{"formula": "CH₃N(CH)CH₂CH₂N(CH₃)CH₃(ads) → CH₃N(CH₃)CH₂CH₂NCH₃(ads) + CH(ads) on Ni₂Al₃(101̄1) with Al termination", "xc": "optB88-vdW//rev-vdW-DF2", "remark": "the same calculation in rev-vdW-DF2 missed its lab check", "E_TS − E_IS, with the adsorbed reactant as initial state [eV]": 0.78}
{"formula": "CO₂(ads) → CO(ads) + O(ads) on Al-terminated D023-ZrAl₃(110)", "xc": "rev-vdW-DF2", "remark": "this method missed its lab check", "E_TS − E_IS, with the adsorbed reactant as initial state [eV]": 0.18, "transition-state energy referenced to the vapor-phase reactant [eV]": -0.84}
{"formula": "the reaction CH2CH* → C2H2* + H* on Al/Cu-terminated η2-CuAl(001) (axes b < c < a)", "xc": "r²SCAN+rVV10//rev-vdW-DF2", "remark": "the same calculation in rev-vdW-DF2 missed its lab check", "E_TS − E_IS, with the adsorbed reactant as initial state [eV]": 1.08}
{"formula": "F transfer from adsorbed SiFI to the Mo/Si-terminated tetragonal MoSi₂(110) surface to give SiI* and F*", "xc": "r²SCAN+rVV10//rev-vdW-DF2", "remark": "the same calculation in rev-vdW-DF2 missed its lab check; only an estimate, as no saddle converged", "E_TS − E_IS, with the adsorbed reactant as initial state [eV]": 1.20}
{"formula": "AlH₂Cl(ads) → AlHCl(ads) + H(ads) on Al-terminated NiAl(100)", "xc": "rev-vdW-DF2", "remark": "this method missed its lab check", "E_TS − E_IS, with the adsorbed reactant as initial state [eV]": 0.40, "transition-state energy referenced to the vapor-phase reactant [eV]": -2.26}
{"formula": "the reaction RhF6* → RhF5* + F* on Si-terminated MnP-type RhSi(011) (axes b < a < c) precovered with 3.8 N(CH3)2 per nm²", "case": "1.58 nm² cell", "xc": "optB88-vdW//rev-vdW-DF2", "remark": "the same calculation in rev-vdW-DF2 missed its lab check on clean surfaces' barriers; the layer rearranges into a higher form than its reference, and a lower one may exist", "E_TS − E_IS, with the adsorbed reactant as initial state [eV]": 0.18}
{"formula": "Al(CH₃)₂Cl* → Al(CH₃)₂* + Cl* on Al/Sc-terminated Al₃Sc(111) with 8.6 preadsorbed CH₃ per nm²", "case": "supercell area of 1.16 nm²", "xc": "rev-vdW-DF2", "remark": "this method missed its lab check on clean surfaces' barriers", "E_TS − E_IS, with the adsorbed reactant as initial state [eV]": 1.33, "transition-state energy referenced to the vapor-phase reactant [eV]": 0.69}
{"formula": "the reaction Rh(CH2CHCHCH2)(Cp)* → Rh(Cp)* + CH2CHCHCH2* on Rh(111) precovered with 1.9 (Cp) per nm²", "case": "1.57 nm² cell", "xc": "optB88-vdW//rev-vdW-DF2", "remark": "the same calculation in rev-vdW-DF2 missed its lab check on clean surfaces' barriers; an adsorbate's ring lies on the surface, and has nearly left its metal; an adsorbed state may be short-lived; the barrier may be too high, as the path starts above the reactants' lowest state; DFT didn't follow the whole path", "E_TS − E_IS, with the adsorbed reactant as initial state [eV]": 1.31}
{"formula": "decomposition of adsorbed Si₂Cl₆ to adsorbed SiCl₂SiCl₃ and adsorbed Cl on silicon-terminated C54 TiSi₂(111) with 8.8 preadsorbed bromine atoms per square nanometer", "case": "supercell area of 1.36 nm²", "xc": "rev-vdW-DF2", "remark": "this method missed its lab check on clean surfaces' barriers; the surface itself rearranges; the layer rearranges into a lower form than its reference; the layer has a lower arrangement that the search missed; the barrier may be too high, as the path starts above the reactants' lowest state; counts from the reactant's rearranged layer; the top may be too high, as its layer is in a higher form than the reactant's; the search may have missed a lower arrangement of the layer; may include a further rebuilding of the surface; the layer is metastable; the barrier may be too low, as DFT didn't follow the whole path", "E_TS − E_IS, with the adsorbed reactant as initial state [eV]": 2.99}
{"formula": "surface reaction SiH₄_ads → SiH₃_ads + H_ads on Mo(321) with 10.8 × 10¹⁴ cm⁻² of preadsorbed F", "case": "supercell area of 1.11 nm²", "xc": "r²SCAN+rVV10//rev-vdW-DF2", "remark": "the same calculation in rev-vdW-DF2 missed its lab check on clean surfaces' barriers; the layer rearranges into a higher form than its reference, and a lower one may exist; an adsorbed state may be short-lived; it may split as it lands; the saddle has no imaginary mode on a rigid slab", "E_TS − E_IS, with the adsorbed reactant as initial state [eV]": 0.20}
{"formula": "surface dissociation step CH₃NHC* + * → CH₂NHC* + H* on Co/Si-terminated CoSi₂(110)", "xc": "r²SCAN+rVV10//rev-vdW-DF2", "remark": "the same calculation in rev-vdW-DF2 missed its lab check", "E_TS − E_IS, with the adsorbed reactant as initial state [eV]": 1.33}
{"formula": "the reaction COH* → CO* + H* on Hf/N-terminated HfN(100)", "xc": "RPBE//rev-vdW-DF2", "E_TS − E_IS, with the adsorbed reactant as initial state [eV]": 0.88}
{"formula": "SiI₃CH₃* → CH₃* + SiI₃* step on the Si-terminated ZrSi₂(021) slab (bulk axes ordered c < a < b)", "xc": "rev-vdW-DF2", "remark": "this method missed its lab check; the path may rise further; only an estimate, as no saddle converged; further bonds break past the saddle", "E_TS − E_IS, with the adsorbed reactant as initial state [eV]": 0.13, "transition-state energy referenced to the vapor-phase reactant [eV]": -0.69}
{"formula": "reaction Ni(CO)* → Ni* + CO* on Si-terminated NiSi2(111) precovered with 15.6 Ni per nm²", "case": "supercell area of 1.15 nm²", "xc": "rev-vdW-DF2", "remark": "this method missed its lab check on clean surfaces' barriers", "E_TS − E_IS, with the adsorbed reactant as initial state [eV]": 0.90, "activation energy of the reverse reaction from the separately adsorbed products [eV]": 0.61}
{"formula": "CH₃OH* decomposition into CH₃* and OH* on the Ir(211) surface carrying 1.6 acac groups per nm²", "case": "1.82 nm² cell, acac: acetylacetonate", "xc": "optB88-vdW//rev-vdW-DF2", "remark": "the same calculation in rev-vdW-DF2 missed its lab check on clean surfaces' barriers; the layer has a lower arrangement that the search missed; the barrier may be too high, as the path starts above the reactants' lowest state; the search may have missed a lower arrangement of the layer", "E_TS − E_IS, with the adsorbed reactant as initial state [eV]": 1.79, "activation energy of the reverse reaction from the separately adsorbed products [eV]": 2.58, "transition-state energy referenced to the vapor-phase reactant [eV]": 0.68}
{"formula": "reaction Si₃H₈* → SiH₃SiH₂* + SiH₃* on Ni/Si-terminated NiSi(111) precovered with 1.7 CH₂CHCH₂ per nm²", "case": "supercell area of 1.16 nm²", "xc": "r²SCAN+rVV10//rev-vdW-DF2", "remark": "the same calculation in rev-vdW-DF2 missed its lab check on clean surfaces' barriers; getting through the layer probably has a higher barrier; the saddle is mainly another motion than the bond's breaking; the top lies below the separated reactants or products", "E_TS − E_IS, with the adsorbed reactant as initial state [eV]": -0.13, "activation energy of the reverse reaction from the separately adsorbed products [eV]": 1.52, "transition-state energy referenced to the vapor-phase reactant [eV]": -0.75, "coverage-induced shift of the transition-state energy from its clean-surface value, both relative to the gas phase [eV]": -0.50}